DFT results

At the r2SCAN+rVV10 level, a free-standing wurtzite (P6_3mc) GaN(0001) slab with 6 cation layers (2×2 cell, with 1 × (Cl⁻ added on the positive face and H⁺ added on the negative face) per 35 Å² cell) (remark: not checked against measurements; without spin, though a triplet is lower in r2SCAN+rVV10; includes the effect of the field from its faces' net charge; it may have no barrier to the lower form; only metastable) shows an excess stress per surface in the direction of the 6.37 Å cell edge (positive values tensile) of -2.63 N/m, a half the slab's total excess 2D stress perpendicular to the 6.37 Å lattice vector (tensile positive) of -2.46 N/m and an excess shear stress abs(σ12) per slab surface (axis 1 along the 6.37 Å lattice vector) of 0.00 N/m.